Calculated properties

Crystal & Theory & Remark & Minimum energy thermochemically required for the reaction at 0 K [eV] \\
\hline
fragmentation of an isolated TiF$_{4}$(C$_{2}$H$_{4}$) molecule into TiF$_{4}$⁻ and C$_{2}$H$_{4}$ upon electron attachment & CCSD(T)//ωB97X-D3(BJ) & not checked against measurements; some of this molecule's thresholds have a large triples correction & -1.49 \\